Simulation summary

Crystal	System	Method	Remark	ΔE_TS relative to the clean surface (gas-phase reference for both) [eV]
bond-breaking step MoOF4* → MoOF3* + F* on zinc-precovered molybdenum (110), 14.3 Zn nm⁻²	1.12 nm² of surface per periodic cell	r²SCAN+rVV10//rev-vdW-DF2	the same calculation in rev-vdW-DF2 missed its lab check on clean surfaces' barriers; DFT didn't follow the whole path; it binds differently on the clean surface	3.04
the reaction Ru(C6H6)(tmm)* → Ru(CH2C(CH)CH2)(C6H6)* + H* on Ru(0001) precovered with 3.1 tmm per nm²	1.59 nm² cell, tmm: trimethylenemethane	RPBE//rev-vdW-DF2	it binds differently on the clean surface	2.97
reaction Ir(hfac)(CO)2* + O* → Ir(CF3C(O)CC(CF3)O)(CO)2* + OH* on Ir(211) precovered with 5.5 O per nm²	1.82 nm² cell, hfac: hexafluoroacetylacetonate	rev-vdW-DF2	this method missed its lab check on clean surfaces' barriers; the layer rearranges into a higher form than its reference, and a lower one may exist; the search may have missed a lower arrangement of the layer; the clean surface's cell may differ in width	2.23
reaction Rh(C2H4)2(acac)* → Rh(C2H4)2* + acac* on Rh(111) precovered with 10.2 Si per nm²	1.57 nm² cell, acac: acetylacetonate	r²SCAN+rVV10//rev-vdW-DF2	the same calculation in rev-vdW-DF2 missed its lab check on clean surfaces' barriers; the saddle has no imaginary mode on a rigid slab; the surface itself rearranges; the slab's lower magnetic state isn't used; the clean surface's value is doubtful	-1.57